{"compound": "orthorhombic HfZr₂Pt₄Ge₄", "space_group": "Immm, #71", "method": "r²SCAN", "lattice constant a [Å]": 4.092, "lattice constant b [Å]": 6.894, "lattice constant c [Å]": 13.37, "density [g/cm³]": 12.61, "mean distance to the nearest neighbour [Å]": 2.578, "shortest distance from Zr to its first shell of neighbours [Å]": 2.938}
{"compound": "tetragonal Zr₅WZn₂", "space_group": "I4/mmm, #139", "method": "PET-OMAD-S (machine-learned potential)", "formation energy [eV/atom]": -0.08}
{"compound": "monoclinic Cu₂HgAl₂S₅", "space_group": "Cm, #8", "method": "MACE-MPA-0 (machine-learned potential)", "volume [Å³/atom]": 20.3}
{"compound": "tetragonal Fe₃PdNi₁₂", "space_group": "P4/mmm, #123", "system": "+3% shear strain between [001] and [110]", "method": "GGA-PBEsol", "magnetic moment [μB/atom]": 1.01}
{"compound": "tetragonal NdPd₂Sn₂", "space_group": "I4/mmm, #139", "system": "-1% uniaxial strain along [100]", "method": "MACE-MPA-0 (machine-learned potential)", "energy relative to the unstrained cell [meV/atom]": 0.244, "uniaxial stress, positive in tension [GPa]": -0.314}
{"compound": "rhombohedral InGa₃Al₄P₈", "space_group": "R3m, #160", "method": "HSE", "calculated band gap [eV]": 1.92}
{"compound": "hexagonal IrCo₅", "space_group": "P-62m, #189", "method": "HSE12", "magnetic moment [μB/atom]": 1.95}
{"compound": "tetragonal Cu₈Ru", "space_group": "I4/mmm, #139", "method": "HSE", "formation energy [eV/atom]": 0.16}
{"compound": "trigonal Ca₃Sc₃Sn₂TaO₁₄", "space_group": "P321, #150", "system": "at 3 GPa", "method": "HSE", "lattice constant a [Å]": 8.305, "lattice constant c [Å]": 5.271, "density [g/cm³]": 4.733, "mean distance to the nearest neighbour [Å]": 2.009, "shortest distance from O to its first shell of neighbours [Å]": 1.920, "longest distance from O to its first shell of neighbours [Å]": 2.029}
{"compound": "ScIrPdB2", "space_group": "I-4m2", "method": "MACE-MPA-0 (machine-learned potential)", "elastic constant C44 [GPa]": 79.78, "Poisson's ratio (Hill average)": 0.327, "longitudinal speed of sound in a polycrystal [km/s]": 5.511, "transverse speed of sound in a polycrystal [km/s]": 2.795, "elastic Debye temperature [K]": 404.5}
{"compound": "monoclinic Na₂AuCoO₄", "space_group": "Pm, #6", "system": "at 2 GPa", "method": "DD-r2SCANH", "largest spin moment on one atom [μB]": 1.829}
{"compound": "orthorhombic HfZrO₂Se₂", "space_group": "Pmm2, #25", "method": "GW (G0W0@PBE)", "calculated smallest direct gap [eV]": 1.622}
{"compound": "cubic MnAu₂Sn", "space_group": "Fm-3m, #225", "method": "optB86b-vdW+SOC", "density of states within about 0.2 eV of the Fermi level [states/eV per atom]": 0.341, "largest spin moment on one atom [μB]": 3.903, "largest orbital moment on one atom, in size [μB]": 0.014}
{"compound": "orthorhombic Mg₃TaO₄", "space_group": "Cmmm, #65", "method": "SevenNet-0 (machine-learned potential)", "volume [Å³/atom]": 10.2}
{"compound": "orthorhombic Ti₂NbHfSi₄", "space_group": "Pmmm, #47", "method": "vdW-DF2", "formation energy [eV/atom]": -0.17}
{"compound": "BaPdSe2O6", "space_group": "C2/c", "method": "DD-RSH-CAM", "calculated smallest direct gap [eV]": 5.819}
{"compound": "rhombohedral Co₅Pd₃", "space_group": "R3m, #160", "system": "spins ferromagnetic", "method": "LDA", "remark": "doubtful: it includes the strain energy of another functional's geometry", "formation energy [eV/atom]": 0.15}
{"compound": "Ni5Ag4", "space_group": "I4/mmm", "system": "on the lattice of Pd5Ag4", "method": "LAK", "calculated band gap [eV]": 0.00}
{"compound": "triclinic SbS₃", "space_group": "P-1, #2", "system": "on the lattice of VS3", "method": "HSE06+D3(BJ)", "density of states within about 0.4 eV of the Fermi level [states/eV per atom]": 0.233}
{"compound": "trigonal Pd₂AuCuSn₄", "space_group": "P312, #149", "method": "MACE-MPA-0 (machine-learned potential)", "transverse speed of sound in a polycrystal [km/s]": 1.516, "elastic Debye temperature [K]": 184.0}
{"compound": "α-titanium", "method": "LDA", "density of states within about 0.2 eV of the Fermi level [states/eV per atom]": 1.139, "mean Fermi velocity [10⁵ m/s]": 2.695}
{"compound": "LiAlSiGeO6", "space_group": "P2", "method": "r²SCAN", "hole mass (harmonic mean over directions) [m_e]": 2.466}
{"compound": "FeB-type HfSi", "space_group": "Pnma", "method": "MACE-MPA-0 (machine-learned potential)", "shear modulus (Hill average) [GPa]": 104.3, "Young's modulus (Hill average) [GPa]": 257.1, "Poisson's ratio (Hill average)": 0.233, "longitudinal speed of sound in a polycrystal [km/s]": 5.451, "transverse speed of sound in a polycrystal [km/s]": 3.217, "elastic Debye temperature [K]": 412.5}
{"compound": "sigma-Ta₂Al", "system": "+2.4% biaxial strain in the (001) plane", "method": "EAM (force field)", "volume [Å³/atom]": 18.7}
{"compound": "orthorhombic NbRuCoAl", "space_group": "Pmmm, #47", "method": "HSEsol", "remark": "without LO-TO splitting", "highest zone-center phonon [cm-1]": 355}
{"compound": "orthorhombic In₃AlN₂As₂", "space_group": "Pmm2, #25", "method": "r2SCAN-L", "density of states within about 0.2 eV of the Fermi level [states/eV per atom]": 0.164}
{"compound": "monoclinic MnFePdNi", "space_group": "P2/m, #10", "method": "r²SCAN", "remark": "not the ground state", "volume [Å³/atom]": 13.3}
{"compound": "monoclinic Ba₂SrCaTe₄", "space_group": "P2/m, #10", "method": "LDA", "remark": "doubtful", "electron effective mass [m_e]": 0.30}
{"compound": "monoclinic CrFeSe₂F₂", "space_group": "Pm, #6", "method": "r2SCAN-L", "density of states within about 0.2 eV of the Fermi level [states/eV per atom]": 0.335, "spin polarisation near the Fermi level [%]": -6.43, "largest spin moment on one atom [μB]": 2.963}
{"compound": "ZrAgSn", "space_group": "P-62m", "method": "GGA-PBEsol", "remark": "doubtful", "density of states within about 0.2 eV of the Fermi level [states/eV per atom]": 0.596}
{"compound": "Pt6Ni5Si", "space_group": "Cmmm", "method": "GGA-PBEsol", "density of states within about 0.4 eV of the Fermi level [states/eV per atom]": 1.317, "spin polarisation near the Fermi level [%]": -32.00, "largest spin moment on one atom [μB]": 0.666}
{"compound": "monoclinic InSbF₆", "space_group": "C2/m, #12", "system": "+1.5% uniaxial strain along [100]", "method": "HSE", "calculated smallest direct gap [eV]": 4.773, "hole mass (harmonic mean over directions) [m_e]": 0.993, "energy relative to the unstrained cell [meV/atom]": -0.523, "uniaxial stress, positive in tension [GPa]": 0.193}